compound; space group; system; theory; remark; result; observed
Zr3Ti2Si3; #193; Ti-site Hf (HfTi), substitution level 1/8; r2SCAN; -; "length of lattice vector a 7.812 Å; c 5.354 Å; avg. dopant–NN distance (8 neighbors) 2.767 Å; change in cell volume per atom 0.981 %"; -
CdZnO2; #156; O-site N (NO) (next to 1 Cd and 3 Zn), substitution level 1/18; PBEsol; doubtful: the moment doesn't fit the electron count, so bands are partly filled on this k-mesh; "total spin moment ms of the cell 0.856 μ_B; maximum local spin moment 0.212 μ_B"; -
rock-salt zirconium nitride(001); -; film 6.9 angstroms in thickness; PBE; -; work function φ 2.20 eV; ZrN (Fm-3m): work function 3.9 eV
WGeSi; I4mm; neutral Si vacancy, 27-atom cell; PBE; -; "mean outward displacement of first-shell atoms from the defect site -0.014 Å; maximum atomic displacement in the host lattice 0.228 Å"; -
barium titanate; #6; neutral missing O atom (VO) (next to 2 Ti), 30-atom supercell; PBEsol; doubtful: the moment doesn't fit the electron count, so bands are partly filled on this k-mesh; "computed largest energy gap near the Fermi level 2.099 eV; computed energy of the lowest unoccupied state relative to the highest occupied state 0.000 eV"; BaTiO3 (perovskite): band gap 3.2 eV (approximate, undoped)
lead sesquioxide(010); #63; film 11.1 angstroms in thickness; vdW-DF2; -; IP 5.34 eV; -
GaAlP2; #156; neutral missing Al atom (VAl) (site 1 of 3), 36-site supercell, all Δμ = 0 relative to the elemental phases; PBEsol; -; defect formation enthalpy ΔHf 4.83 eV; -
Mo3Ru3Co(11-20); #160; film 4.0 angstroms in thickness; PBEsol; -; net spin moment 0.17 μ_B/atom; -